Computed values

Task: estimate the r²SCAN+U result for Li6CuV2O6F3 (P-1).
Answer: E_f -2.49 eV/atom

Task: estimate the r²SCAN+U result for Mg4NiO5 (R-3m) (temperature: 300).
Answer: r2SCAN+U BTE 4ph share of heat-carrying phonon scattering at room temperature 7.0 %, Λ50 (r2SCAN+U phonon BTE, 300 K) 22.2 nm and relative increase in r²SCAN+U κph at room temperature with isotope scattering switched off 8.2 %

Q: What does r²SCAN give for a Sc8Sb2TeSeI8(001) slab (P2/m)?
A: The γ_surf is 0.03 J m-2.

Q: What does r²SCAN give for a MgBeS2(320) slab (Pna2_1)?
A: The γ_surf is 0.57 J m-2.

Task: estimate the r²SCAN with the coupling to phonons result for Mo3Re2Tc3 (R32).
Answer: electronic heat capacity coefficient γel (r2SCAN functional) 36.35 mJ/(mol K²)

Task: estimate the r²SCAN+rVV10 result for InSbSe3 (Pnma).
Answer: net spin moment 0.00 μB/atom

Task: estimate the r²SCAN result for Tl5TiF9 (Pmc21).
Answer: ρ 7.16 g/cm3, energy relative to competing phases 0 meV atom⁻¹ and cohesion energy 4.09 eV/atom

Q: What does r²SCAN's bands fitted to HSE06's (with spin-orbit coupling) give for SnGeTe2 (Cm) (temperature: 900, bands: hse06, carriers: holes, doping: 19)?
A: The Eg used (HSE06+SOC) is 0.58 eV.